amorphous In-Ga-Zn oxide (In:Ga:Zn = 2:1:1), O atom (bonded to 3 In at 2.04 to 2.14 Å), defect-free, quenched sample 3 / r2SCAN with semicore states (remark: such values missed their lab check; a learned potential made the glass) / ¹⁷O quadrupolar coupling constant C_Q 4.22 MHz
clean, distorted cubic TaN(100) surface, surface Ta atom (bonded to 5 N, and to C of the adsorbate; 0.6 Å below the adsorbate-free surface's top heavy atom) beside reacted hexafluorobutadiene (split into C4F2 (on N and Ta) and 4 × F (on Ta)), coverage 0.65 per nm² / r2SCAN ΔSCF on r2SCAN+rVV10 geometries (remark: its lab check passed, but had no case like this; the thin slab distorts; the surface is metastable, as it has a lower form; the slab is probably too thin, so it may be 0.4 eV off; other products may be lower) / ΔBE(Ta 4f7/2) vs. the substrate peak -0.07 eV / initial-state component of the Ta 4f7/2 binding energy shift with respect to the substrate line -0.16 eV / core-hole screening contribution to the Ta 4f7/2 BE shift relative to the substrate signal 0.09 eV
F⁻-induced scission of the Si-Br bond of the halogen-etched Si model cluster SiH2(SiH3)-Br in water, 3 further explicit waters, etchant at 1 mol/L, associative path / r2SCAN-D4/SMD//B3LYP-D4 (remark: this method missed its lab check) / Gibbs free energy of association of the separated reactants into the reactant complex at 25 °C 30.6 kJ mol⁻¹ / ΔG of the adduct intermediate with respect to the separate reactants at 25 °C -28.6 kJ mol⁻¹ / product-complex free energy at 25 °C, referenced to the free reactants -47.2 kJ mol⁻¹
SiCH₃* → CH₃* + Si* on the Co/Si-terminated CoSi(100) surface / rev-vdW-DF2 / length of the breaking C-Si bond in the transition state 2.40 angstrom / imaginary frequency of the transition state (magnitude, rigid slab) 254 cm⁻¹ / Bader charge on the adsorbate in the transition state (net) 0.06 e / ZPE difference between transition state and initial state -0.05 eV
Al0.67Sc0.33N with 8.33% cation-site Ga doping in the layered-hexagonal (h-BN-type) phase, layers held planar, clamped to the wurtzite phase's (0001) plane at -3% biaxial strain, one quasi-random Al28Sc16Ga4N48 cell / GGA-PBEsol (remark: not checked against measurements) / unit-cell parameter a 3.173 angstrom / c lattice parameter 4.661 angstrom
reaction Ru(CO)4* → Ru(CO)3* + CO* on Al-terminated RuAl(100) precovered with 3.7 C2H5 per nm², 1.07 nm² cell / optB88-vdW//rev-vdW-DF2 (remark: the same calculation in rev-vdW-DF2 missed its lab check on clean surfaces' barriers; it may split as it lands; the layer rearranges into a higher form than its reference, and a lower one may exist) / activation barrier relative to the adsorbed reactant 0.11 eV
HF adsorbed on bare monoclinic ZrO2(-111), coverage 0.75 per nm², intact / rev-vdW-DF2//r2SCAN+rVV10 (remark: not checked against measurements; at best metastable, as a reacted form is lower in r2SCAN+rVV10) / adsorption energy E_ads (negative = exothermic) -0.31 eV
cubic Co (cobalt) (space group Fm-3m), freestanding 0.49 nm thick membrane with (110) surface orientation, made, 4 atomic layers, 300 K, current along [1-10] / r2SCAN on rescaled PBEsol geometries (remark: not checked against measurements) / conductance per unit width in the ballistic limit (Fermi energy shifted by -0.2 eV) 8.51 G₀/nm / conductance per unit width in the ballistic limit (Fermi energy shifted by -0.1 eV) 8.77 G₀/nm / conductance per unit width in the ballistic limit (Fermi energy shifted by +0.1 eV) 8.79 G₀/nm / conductance per unit width in the ballistic limit (Fermi energy shifted by +0.2 eV) 9.04 G₀/nm
Co(CH3CH(CH2)NC(CH3)NCH(CH3)CH3)* → Co* + CH3CH(CH2)NC(CH3)NCH(CH3)CH3* on CoAl(110) (mixed Al/Co termination) / harmonic transition-state theory on rev-vdW-DF2 (remark: this method missed its lab check on barriers; the program warned about an electronic state; the barrier may be far too high, as the path may not begin at the reactant's lowest pose; DFT didn't follow the whole path) / log10 of the forward rate coefficient in s⁻¹ at 200 °C 3.8 / log10 of the forward rate coefficient in s⁻¹ at 300 °C 5.4 / log10 of the forward rate coefficient in s⁻¹ at 400 °C 6.5 / log10 of the site-normalized backward rate constant in s⁻¹ at unit coverages, 300 °C 2.2
amorphous In-Ga oxide (In:Ga = 1:5), Ga atom (neighbours O at 1.96, 2.02, 2.04, 2.06 and 2.23 Å; H at 1.61 Å; nearest metal Ga at 2.99 Å; 1.61 Å from the defect) at interstitial H (charge -1; as H on metal; nearest metals Ga at 1.6 Å, Ga at 2.6 Å, Ga at 3.1 Å, Ga at 3.2 Å and Ga at 3.3 Å) / HSE06 on r2SCAN geometries (remark: such values missed their lab check; a learned potential made the glass; usually not the lowest form at this charge) / C_Q(⁷¹Ga) -15.4 MHz / electric field gradient asymmetry parameter 0.25
amorphous HfO2 surface with an OH density of 6.7 nm⁻², reaction Hf(NMe2)4 → HfC8H24N4(H)* (in which the surface's O-H bond parts, with what it took from the surface in brackets; Hf(NMe2)4 = tetrakis(dimethylamido)hafnium) at a full inhibitor layer of methoxytrimethylsilane (bound by SiMe3(OMe) + H* → SiC3H9* + CH4O; 2.5 per nm²), 1.19 nm² cell / optB88-vdW//r2SCAN+rVV10 (remark: not checked against measurements; an unconfirmed saddle; one patch of a glass that a learned potential made) / saddle-point energy relative to the isolated reactants -0.79 eV / activation barrier from the adsorbed state 0.38 eV / inhibitor-induced shift in transition-state energy (inhibited minus uninhibited surface, each at its best site) 1.49 eV
a free-standing (111) film of 3 cation layers cut from polar orthorhombic (Pca21) Hf0.5Zr0.5O2, polar axis c, Hf and Zr in alternate planes, with 1 × (F⁻ added on the positive face and O replaced by F on the negative face) per 45 Å² cell / r2SCAN+rVV10 (remark: not checked against measurements; the k-mesh can miss a band edge) / surface ionization energy at the positive end of the polarization 7.39 eV / ionization energy of the negative polar surface 7.01 eV / electron affinity E_vac − EC on the side with positive bound polarization charge 3.09 eV / χ (P⁻ surface) 2.71 eV / theoretical VBM–CBM gap (counting any surface states) 4.29 eV
the gas-phase dissociation Ru(allyl)I(CO)⁻ → RuI(CO) + allyl⁻ / ωB97M-V//ωB97X-D3(BJ) (remark: not checked against measurements; a ground state's spin is unsure) / 0 K dissociation energy 4.67 eV
a-InGaZnO (In:Ga:Zn = 1:1:2), Zn atom (bonded to 5 O; 3.86 Å from the defect) at an O vacancy holding one H (charge -1; as H on metal; the missing O was bonded to 1 In, 1 Ga and 2 Zn; nearest metals Zn at 2.0 Å, Ga at 2.0 Å, In at 2.1 Å, Zn at 2.3 Å and Zn at 3.4 Å) / LAK on r2SCAN geometries (remark: such values missed their lab check; a learned potential made the glass; it may ionize in a larger cell; metals trap two of the electrons, and in HSE06 such forms are almost never as stable as charge +1; the sign means little, as η is near 1) / C_Q(⁶⁷Zn) 22.7 MHz
bare ruthenium(0001), bis(ethylcyclopentadienyl)ruthenium adsorbed on a full inhibitor layer of 1,2-ethanedithiol (bound by ethanedithiol → C2H5S2* + ½ H2; 3.2 per nm²), 1.57 nm² cell / optB88-vdW//r2SCAN+rVV10 (remark: not checked against measurements) / ΔE_ads for the molecularly adsorbed state (negative = stable) -0.89 eV
Zr-for-Mo substitution in a freestanding 2H-phase MoTe2 monolayer / dielectric-dependent range-separated hybrid r2SCAN / stable defect charge q (EF = midgap) -1 e / most positive stable charge state 1 e / most negative stable charge state -2 e